Calculated properties

| Compound | Space group | Functional | Remark | Result |
|---|---|---|---|---|
| ZnBa3ON2 | P4/mmm | r2SCAN+rVV10 | - | density 5.68 g/cm³; energy above competing phases 9 meV/atom; cohesive energy 4.24 eV/atom |
| complex of 3-fold coordinated F with an adjacent Ti atom in the polar HfO2 polymorph at a chemical potential offset Δμ(O) = −4 eV | - | VASP (HSE06 single points, Freysoldt) | Fermi level 2 eV below the conduction edge | formation energy -1.19 eV |
| NpAuPb | F-43m | DFT-PBE | - | net moment 0.00 μB/atom |
| Cs5TeCl4 | I4/m | hybrid DFT (HSE06) | - | calculated least direct gap 1.91 eV |
| Sc2CBr2 | R-3m | QSGW with the vertex | - | band gap by QSGW with the vertex 1.97 eV; least direct gap by QSGW with the vertex 2.31 eV |
| (111)-oriented Rh2AcB2 surface | Fddd | DFT (r2SCAN) | - | surface energy 1.23 J/m2 |
| Ga3Pt | Cmcm | DFT (r2SCAN) | - | net moment 0.00 μB/atom |
| LuCr2Si2 | I4/mmm | DFT (r2SCAN) | - | net moment 0.00 μB/atom |
| Cs2F | P-3m1 | vdW-DF3-opt2 | - | energy of formation -1.79 eV/atom |
| Ga6CuCoLa2 | P4mm | DFT (r2SCAN) | - | volume 19.0 Å³/atom |
| FeNa3O4 | I-42m | r2SCAN+U | - | density 2.68 g/cm³ |
| (01-12)-oriented Pb2AgCuLu2 surface | P3m1 | RPBE | - | adsorption energy of C by RPBE 2.35 eV |